{"compound": "surface-hydroxylated m-HfO2(-111) (2.3 OH_t and 2.3 OH_br per nm²)", "system": "O atom (bonded to C; O-C 1.14 Å; one of 2 alike) of intact adsorbed Cr(CO)6, θ = 0.76 nm⁻²", "method": "r2SCAN+rVV10", "remark": "a bond of the surface opens", "height z (z = 0 at the top heavy atom of the adsorbate-free surface) [Å]": 4.0}